Calculated properties

HgIO6Sc in P-31c, no. 163 was studied in r2SCAN+D4, where its formation energy equals -1.34 eV/atom.
Within r²SCAN, CuLiNaP in Pmn21, no. 31 is found to have a formation energy of -0.44 eV/atom.